MgZn2S3(110) surface [No. 36] (terminated by MgZnS2 over MgZnS2, from the bulk band edges) was studied in DFT (r2SCAN), where its EA equals 3.11 eV.
A (10-10)-oriented surface of swedenborgite (NaBe4SbO7) (terminated by a half-occupied layer of O over NaBeSbO, from the bulk band edges) was studied in hybrid DFT (HSE06), where its EA equals 2.47 eV.
wolframite-type InVO4(001) surface [No. 13] (terminated by O over O, from the bulk band edges) was studied in DFT (r2SCAN), where its EA equals 6.52 eV.
Within DFT (r2SCAN), BaPr2MnS5(001) surface [No. 140] (terminated by a half-occupied layer of S over BaMn, from the bulk band edges) (remark: 4f levels left out) is found to have an EA of 4.62 eV.